Calculated properties

Calculations on gaseous c-C2H4O⁺ (doublet, cation of: ethylene oxide) with ωB97X-D3(BJ) yield a Hirshfeld charge on each CH2 group of 0.40 e, a Hirshfeld charge on the O atom of 0.21 e, a Hirshfeld spin population on each CH2 group of 0.09 and a Hirshfeld spin population on the O atom of 0.81.